First-principles data

Task: estimate the r²SCAN result for YbCrPoO6 (space group P-31c).
Answer: formation energy -1.99 eV per atom

Task: estimate the r²SCAN result for MgCo8 (space group I4/mmm).
Answer: Fermi-level density of states 0.60 per eV per atom

Task: estimate the r²SCAN+U shifted to the HSE06 gap result for Ra3CaU2O9 (space group P-3m1).
Answer: absorption threshold for vertical transitions at α = 1 μm⁻¹ 5.23 eV, calculated offset of the absorption onset above the band gap 1.35 eV, absorption threshold for vertical transitions at α = 10 μm⁻¹ 5.48 eV, direct contribution to the absorption coefficient at 589 nm 0.00 per μm and theoretical maximum power conversion efficiency of a 0.5 μm thick solar cell from direct absorption 0.0 %

Task: estimate the r²SCAN result for Sr2AuRhO6 (space group C2/m).
Answer: formation energy -1.62 eV per atom

Task: estimate the r²SCAN result for Ta3Mn2 (space group P4/mmm).
Answer: formation energy -0.08 eV per atom

Q: What does r²SCAN give for NbFe2 (space group Fd-3m)?
A: The average Bader charge of Nb is 0.82 e and the average Bader charge of Fe is -0.41 e.

Task: estimate the r²SCAN+rVV10 result for titanium nitride fluoride (space group Pmmn).
Answer: Pugh's ratio B/G 1.43, vl 6.44 km/s, transverse elastic wave velocity vt 3.87 km/s, Debye velocity 4.28 km/s, Debye temperature 567 K and glass limit of κ_lat 1.6 W/m-K

Task: estimate the r²SCAN result for BaNi2Al9 (space group P6/mmm).
Answer: nearest-neighbour bond length d(Ni–Al) 2.28 Å and nearest-neighbour bond length d(Ba–Al) 3.54 Å

Q: What does r²SCAN give for Ce4TiO4S4 (space group C2/m)?
A: The Fermi-level density of states is 0.63 per eV per atom.

Q: What does r²SCAN give for ZrPd4Pt (space group Cmmm)?
A: The electronic density of states N(EF) with SO coupling is 0.40 per eV per atom.

Q: What does r²SCAN+rVV10 give for Rb2ReBr5F (space group I4mm)?
A: The energy offset ΔE to the next same-spin valence band is 0.12 eV.

Q: What does r²SCAN give for TaMo3 (space group P21/m)?
A: The number of electrons in occupied 5d states per Ta atom is 3.9, the occupied Ta 5d band center relative to the Fermi level is -2.53 eV, the number of electrons in occupied 4d states per Mo atom is 5.2 and the occupied Mo 4d band center relative to the Fermi level is -2.61 eV.

Task: estimate the r²SCAN result for V6Mo5Si (space group Immm).
Answer: stiffness coefficient c44 79.5 GPa, stiffness coefficient c55 103 GPa and stiffness coefficient c66 69.7 GPa

Task: estimate the HSE result for Tl6SnBr8 (space group R-3).
Answer: calculated E_gap 3.24 eV

Q: What does r²SCAN give for Nb10Ge7 (space group P-3m1)?
A: The average Bader charge of Nb is 0.83 e and the average Bader charge of Ge is -1.19 e.

Task: estimate the r²SCAN result for Zr2Au (space group I4/mmm).
Answer: principal component of the electric field gradient at the zirconium site 0.42 ×10²¹ V/m², quadrupole asymmetry parameter for zirconium 0.00, unsigned quadrupole coupling constant (QCC) of Zr 1.77 MHz and highest-frequency Zr NQR line 0.530 MHz